Simulation summary

Task: estimate the DD-PBE0 on HSE06 geometries result for Ta$_{Sn}$-Zn$_{Sn}$ in rutile SnO$_{2}$ [P4$_{2}$/mnm] (charge 0, spin 1/2, about Cs symmetry, nucleus: Sn with 6 O at 2.01 to 2.08 Å, 4.7 Å from the atom with the most spin) (remark: the isotropic part lacks core polarization).
Answer: a$_{iso}$(¹¹⁹Sn) 14.7 MHz and axial component b of the tin-119 hyperfine tensor (A∥ = A$_{iso}$ + 2b) 0.33 MHz